[r²SCAN+rVV10] BaFe₄S₅ (space group Imma): G = 14 GPa, elastic modulus = 37 GPa
[r2SCAN] Pd2Sn3Sb (space group R3m): G = 14 GPa, elastic modulus = 39 GPa
[PBE] GdCoSi₂ (space group Cmcm): G = 55 GPa, elastic modulus = 144 GPa
[PBE] VRe (space group Pm3̄m): G = 140.9 GPa, elastic modulus = 363 GPa
[r2SCAN] OsTeSe (space group P213): G = 104 GPa, elastic modulus = 253 GPa
[r²SCAN+rVV10] BeMnGeTe₄ (space group I4̄): G = 18 GPa, elastic modulus = 45 GPa
[r2SCAN] beta-NiZn (space group Pm-3m): G = 52 GPa, elastic modulus = 142 GPa
[r2SCAN] La₂NiSnTe (space group P6₃/mmc): G = 30 GPa, elastic modulus = 77 GPa